Computed values

| Crystal | Space group | System | Theory | Remark | Equilibrium log₁₀[c_pair/(c_1 c_2)] in dilute solution at 100 °C (c_1 and c_2 for unpaired atoms, all concentrations per host atom) | Equilibrium log₁₀[c_pair/(c_1 c_2)] in dilute solution at 400 °C (c_1 and c_2 for unpaired atoms, all concentrations per host atom) |
|---|---|---|---|---|---|---|
| Cu | Fm-3m | Si-Cl pair (Si on Cu's site and Cl on Cu's site), 108-site supercell | RPBE on rescaled r²SCAN geometries | not checked against measurements; only an order of magnitude, with no vibrational entropy | 1.8 | 1.3 |